Relaxed structures from a DFT study of Mo on In's site next to interstitial F in In2O3 (Ia-3); on the In site with 6 O at a mean 2.19 Å

They can include metastable forms, forms that only their symmetry keeps from distorting, and reference structures, such as a clean host or a free molecule. Many lattices were held, and may come from another functional. Learned potentials proposed many of the starting structures, and made any amorphous part.

A supercell with the defect (1 F, 63 In, 1 Mo and 96 O atoms, net moment 2 μB), relaxed in HSE06:
161
Lattice="0 -10.157 -10.157 0 -10.157 10.157 -10.157 0 10.157" pbc="T T T"
In -2.196 -10.153 -7.617
O -0.97 -11.579 -6.423
O -1.421 -8.812 -6.05
In -2.526 -12.351 -5.069
In -0.002 -10.175 -5.079
O -1.33 -13.877 -4.089
O -3.673 -8.8 -4.102
O -4.114 -11.572 -3.735
O -1.369 -11.103 -3.66
O -0.964 -6.503 -3.742
In -0.037 -12.641 -2.809
In -2.196 -15.232 -2.539
In -2.903 -10.136 -2.536
In -2.173 -5.077 -2.545
In -5.081 -12.692 -2.197
O -3.753 -14.262 -1.427
O -6.423 -11.119 -1.424
O -1.374 -9.152 -1.419
O -1.048 -13.79 -1.329
O -4.144 -8.704 -1.33
O -0.945 -3.647 -1.345
O -1.393 -16.567 -0.975
O -3.666 -11.484 -0.969
O -1.418 -6.41 -0.97
In -2.557 -13.026 0.019
In -7.618 -12.347 -0.006
In -5.087 -10.154 0.007
In -0.017 -10.101 0.036
In -2.545 -7.952 -0.004
In -5.025 -5.104 0.014
In -2.519 -2.884 0.001
O -3.652 -16.578 0.972
O -1.441 -11.485 0.993
O -6.504 -8.813 0.97
O -3.644 -6.428 0.984
O -1.418 -1.338 0.97
O -0.971 -18.889 1.342
O -6.05 -11.579 1.35
O -1.333 -14.262 1.42
O -4.109 -13.816 1.351
O -8.813 -11.125 1.418
O -3.742 -9.185 1.425
O -0.991 -8.717 1.353
O -6.408 -6.065 1.422
O -1.335 -4.109 1.42
O -4.087 -3.659 1.358
In -0.001 -12.693 2.199
In -5.08 -7.626 2.208
In -2.879 -15.233 2.541
In -7.276 -10.163 2.541
In -2.872 -5.072 2.549
In -2.21 -10.158 2.551
In -5.079 -12.7 2.89
In -10.156 -7.614 2.873
In -5.075 -2.537 2.879
O -1.343 -6.07 3.645
O -4.122 -16.652 3.744
O -1.346 -16.208 3.657
O -6.41 -14.281 3.658
O -9.201 -13.829 3.7
O -0.976 -11.585 3.744
O -3.747 -11.13 3.667
O -8.817 -9.198 3.662
O -6.053 -8.749 3.742
O -4.106 -6.5 3.737
O -6.409 -4.11 3.656
O -3.734 -0.971 3.66
O -3.664 -13.894 4.123
O -6.514 -11.514 4.119
O -1.425 -8.821 4.11
O -8.735 -6.43 4.097
O -3.636 -3.737 4.13
In -7.625 -13.079 5.049
In -0.001 -5.121 5.038
In -5.081 -20.306 5.076
In -2.542 -17.431 5.077
In -5.087 -15.234 5.104
In -2.536 -12.355 5.082
In -5.091 -10.171 5.091
In -7.623 -7.97 5.08
In -2.546 -7.286 5.079
In -5.075 -5.081 5.083
In -7.614 -2.883 5.073
O -1.413 -13.894 6.046
O -6.5 -6.432 6.045
O -8.768 -11.598 6.078
O -3.67 -8.821 6.052
O -6.557 -16.505 6.18
O -8.583 -14.605 6.257
O -4.109 -11.591 6.425
O -9.193 -8.76 6.418
O -0.988 -6.508 6.413
O -6.047 -3.658 6.418
O -6.427 -19.315 6.498
O -3.736 -16.204 6.501
O -6.079 -13.847 6.493
O -1.345 -11.127 6.505
O -6.435 -9.201 6.511
O -3.734 -6.048 6.501
O -8.808 -4.107 6.49
In -5.094 -17.75 7.287
In -5.083 -7.621 7.275
In -2.885 -10.157 7.622
In -7.981 -10.15 7.633
In -7.27 -5.072 7.613
Mo -7.314 -15.145 7.652
In -10.154 -17.776 7.951
In -5.041 -12.712 7.974
In -10.155 -7.609 7.963
F -8.589 -13.726 8.456
O -8.763 -16.245 8.677
O -3.679 -14.269 8.747
O -6.451 -11.18 8.735
O -1.35 -9.179 8.736
O -8.811 -6.027 8.721
O -6.113 -16.567 8.764
O -9.283 -11.396 8.82
O -4.12 -8.745 8.818
O -6.044 -6.494 8.809
O -9.184 -1.414 8.811
O -8.738 -18.975 9.187
O -6.383 -13.991 9.164
O -3.658 -11.5 9.193
O -8.737 -8.758 9.192
O -6.5 -3.728 9.184
In -10.119 -15.194 10.114
In -7.664 -12.388 10.094
In -10.146 -5.072 10.148
In -7.617 -17.431 10.153
In -5.094 -10.175 10.163
In 0.001 -10.153 10.154
In -2.536 -7.955 10.154
In -7.61 -7.258 10.154
In -5.076 -5.076 10.152
O -6.499 -8.819 11.129
O -8.726 -3.731 11.117
O -8.716 -13.892 11.16
O -9.183 -16.646 11.477
O -6.065 -11.605 11.483
O -9.187 -6.497 11.486
O -8.821 -11.136 11.57
O -3.737 -9.188 11.576
O -6.414 -6.047 11.571
In -10.155 -2.537 12.342
In -5.079 -7.62 12.353
In -7.95 -15.239 12.694
In -7.28 -10.171 12.687
In -7.96 -5.082 12.68
In -10.142 -7.635 13.032
O -8.814 -9.207 13.816
O -9.181 -13.815 13.897
O -6.06 -8.719 13.903
O -8.717 -6.461 14.215
O -6.494 -11.498 14.261
In -10.152 -15.235 15.229
In -10.154 -10.165 15.232
In -7.622 -7.94 15.254
O -8.728 -11.499 16.206
O -9.191 -8.738 16.573
In -10.147 -12.694 17.426
In -7.963 -10.151 17.773
